According to RPA+ on r2SCAN's orbitals, Hf_i migration in 4H-CSi (charge state 0) (remark: The lowest form's or the saddle's largest moves, in the smaller cell and then in HSE06, add up to over 0.8 Å, so HSE06's value is less sure; this method missed its lab check) has a diffusion barrier in the (0 0 1) plane of 1.75 eV.